Simulation summary

Q: What does rVV10 give for a two-dimensional (2D) nanosheet of GaAlSeS (180°-twisted bilayer, Se-on-Se stacking)?
A: The interlayer binding energy of the bilayer is 0.297 J m-2.

Q: What does PET-OMat-S (machine-learned potential) give for MgZnO2 (P4/mmm) (periodic 1/1 multilayer)?
A: The bulk modulus K is 153 GPa.